optB88-vdW predicts that a neutral vacant sulfur site (next to 1 Nb and 2 Ta) in Ta<sub>2</sub>NbMoS<sub>8</sub> (Pmm2, orthorhombic) (cell size N<sub>atoms</sub> = 24) has a density of states within about 0.4 eV of the Fermi level of 0.429 states/eV per atom.
r2SCAN+SOC predicts that a neutral Cu interstitial in WP2 (C2/m) (36-atom cell) (remark: doubtful: the average over energy may be far from the value at the Fermi level itself, and can even change the other way) has a density of states within about 0.4 eV of the Fermi level of 0.270 states/eV per atom.
optB88-vdW predicts that Pd substituting for Rh (next to 6 Rh and 6 Ru) in Ru3RhPt (P3m1) (25% Pd) has a density of states within about 0.4 eV of the Fermi level of 1.089 states/eV per atom.
WC gives Bi substituting for Ge in Cu2GeTe3 (Cc) (1 in 6) a density of states within about 0.4 eV of the Fermi level of 0.312 states/eV per atom.
HSE06 predicts that a tantalum-for-titanium substitution (site 2 of 2) in CaTi<sub>3</sub>Bi<sub>4</sub> (Fmmm, orthorhombic) (1 in every 12 substituted) has a density of states within about 0.4 eV of the Fermi level of 0.283 states/eV per atom.
r2SCAN gives neutral zinc on the yttrium site (14-fold site) in Y<sub>5</sub>Zn<sub>2</sub>Bi (I4/mcm, tetragonal) (cell size N<sub>atoms</sub> = 32) a density of states within about 0.4 eV of the Fermi level of 0.715 states/eV per atom.
r2SCAN gives a gallium-for-gold substitution in BaCa<sub>2</sub>Au<sub>2</sub> (I4/mmm, tetragonal) (1 in every 10 substituted) a density of states within about 0.4 eV of the Fermi level of 0.760 states/eV per atom.
LDA predicts that a neutral vacant oxygen site (site 2 of 4) in WRuIr<sub>2</sub>O<sub>8</sub> (Cmm2, orthorhombic) (cell size N<sub>atoms</sub> = 24) has a density of states within about 0.4 eV of the Fermi level of 0.520 states/eV per atom.
HSE06 gives PtIn<sub>5</sub> (I4/mcm, tetragonal) a density of states within about 0.4 eV of the Fermi level of 0.221 states/eV per atom.
MGGAC gives a neutral vacant palladium site in LaPdAgSn<sub>2</sub> (P4/nmm, tetragonal) (cell size N<sub>atoms</sub> = 30) a density of states within about 0.4 eV of the Fermi level of 0.425 states/eV per atom.
optB86b-vdW predicts that a manganese-for-titanium substitution (14-fold site) in Ti<sub>5</sub>Ni<sub>3</sub> (P4/mmm, tetragonal) (1 in every 20 substituted) has a density of states within about 0.4 eV of the Fermi level of 1.096 states/eV per atom.
MS0 predicts that a neutral vacant niobium site (site 1 of 3) in Nb<sub>5</sub>Ir<sub>7</sub> (Pmm2, orthorhombic) (cell size N<sub>atoms</sub> = 24) has a density of states within about 0.4 eV of the Fermi level of 0.742 states/eV per atom.
mBEEF gives ZrTiNi<sub>4</sub>Si<sub>12</sub> (C2/m, monoclinic) a density of states within about 0.4 eV of the Fermi level of 0.397 states/eV per atom.
r2SCAN+SOC predicts that Te substituting for Se in Sc2Se (P-3m1) (1 in 9) has a density of states within about 0.4 eV of the Fermi level of 1.078 states/eV per atom.
PBEsol gives Hf2ZrNi (Pnma) a density of states within about 0.4 eV of the Fermi level of 1.044 states/eV per atom.
LDA gives a neutral La-on-Ni antisite (site 3 of 3) in La2Ni4GaSi3 (P-4m2) (30-atom cell) a density of states within about 0.4 eV of the Fermi level of 0.646 states/eV per atom.
TPSS gives Mo<sub>4</sub>Pd<sub>5</sub>Pt<sub>3</sub> (C2, monoclinic) a density of states within about 0.4 eV of the Fermi level of 0.646 states/eV per atom.
r2SCAN+SOC gives O substituting for C (site 3 of 7) in V2Ta3Nb2C7 (R3m) (14.3% O) a density of states within about 0.4 eV of the Fermi level of 0.458 states/eV per atom.
optPBE-vdW predicts that a chlorine-for-carbon substitution (next to 3 Mo and 3 Zr) in Zr<sub>2</sub>Mo<sub>2</sub>C<sub>3</sub> (P-1, triclinic) (1 in every 15 substituted) has a density of states within about 0.4 eV of the Fermi level of 0.452 states/eV per atom.
HISS gives a neutral lanthanum interstitial in LaRuNAs (P4/nmm, tetragonal) (cell size N<sub>atoms</sub> = 32) a density of states within about 0.4 eV of the Fermi level of 0.162 states/eV per atom.
PBEsol predicts that BaW<sub>3</sub>Se<sub>3</sub> (P6<sub>3</sub>/m, hexagonal) (remark: doubtful) has a density of states within about 0.4 eV of the Fermi level of 0.357 states/eV per atom.
r2SCAN gives a neutral Si vacancy (site 3 of 6) in Si5C (P-4m2) (48-atom cell) (remark: doubtful) a density of states within about 0.4 eV of the Fermi level of 0.122 states/eV per atom.
HSE06 gives ZrPt<sub>6</sub>Ag (P4/mmm, tetragonal) a density of states within about 0.4 eV of the Fermi level of 0.628 states/eV per atom, a shear modulus (Hill average) of 74.96 GPa, a Young's modulus (Hill average) of 202.4 GPa, an elastic constant C11 of 299.9 GPa, an elastic constant C12 of 191.0 GPa and an elastic constant C13 of 188.2 GPa.
PBEsol predicts that a sulfur-for-phosphorus substitution in skutterudite rhodium triphosphide (1 in every 24 substituted) has a density of states within about 0.4 eV of the Fermi level of 0.256 states/eV per atom.
HISS gives a zinc-for-aluminum substitution in W<sub>2</sub>MoAl (P4<sub>2</sub>/mmc, tetragonal) (1 in every 8 substituted) a density of states within about 0.4 eV of the Fermi level of 0.292 states/eV per atom.
PBEsol gives Cr<sub>2</sub>Pt<sub>9</sub>Cu (P4/mmm, tetragonal) a density of states within about 0.4 eV of the Fermi level of 1.112 states/eV per atom, a spin polarisation near the Fermi level of 37.83 % and a largest spin moment on one atom of 2.502 μB.
SCAN gives kotulskite (PdTe) (P63/mmc) a density of states within about 0.4 eV of the Fermi level of 0.492 states/eV per atom.
PBEsol gives a neutral vacant carbon site (next to 2 Hf and 4 Ti) in ordered Hf<sub>0.5</sub>Ti<sub>1.5</sub>C (P-3m1, trigonal) (cell size N<sub>atoms</sub> = 36) a density of states within about 0.4 eV of the Fermi level of 0.864 states/eV per atom.
HSE06 predicts that neutral gallium on the palladium site (site 1 of 3) in La<sub>2</sub>Pd<sub>3</sub>NiGa<sub>2</sub> (P3m1, trigonal) (cell size N<sub>atoms</sub> = 32) has a density of states within about 0.4 eV of the Fermi level of 0.504 states/eV per atom.
HSE06 gives a strontium-for-niobium substitution in β-diniobium carbide (1 in every 18 substituted) a density of states within about 0.4 eV of the Fermi level of 0.418 states/eV per atom.
rev-vdW-DF2 predicts that La<sub>5</sub>GaSe<sub>4</sub> (I4/m, tetragonal) has a density of states within about 0.4 eV of the Fermi level of 0.435 states/eV per atom.
r2SCAN+SOC predicts that La<sub>3</sub>Ni<sub>8</sub>Au (Cm, monoclinic) has a density of states within about 0.4 eV of the Fermi level of 0.625 states/eV per atom.